First-principles data

dried amorphous SiO2, with strained, exposed Si and 1.4 free OH per nm², C atom (bonded to 3 H and N; one of 6 alike) of intact adsorbed HfCp(NMe2)3, coverage 0.69 per nm² by PBEsol ΔSCF on r²SCAN+rVV10 geometries (remark: not checked against measurements; one small patch, and a learned potential made the glass; the surface is metastable, as it has a lower form; partly dissociated, with a bond stretched by over 18%) -> binding-energy shift of the C 1s photoelectron line from that of C with 3 H and one N as bonded neighbours in the gaseous HfCp(NMe2)3 precursor 0.79 eV